Computed values

Crystal	Symmetry	Method	Remark	ΔHf [eV per atom]
C₆H₆INO	P2₁, #4	r2SCAN+D3(BJ)	-	-0.2
AgAuTi₂	Pmm2, #25	MACE-MPA-0 (machine-learned potential)	-	-0.1
Al₃GaInO₈	Cm, #8	mBEEF	doubtful: it includes the strain energy of another functional's geometry	-2.5
Ga₈N₄As₃Sb	P3m1, #156	r²SCAN	-	-0.1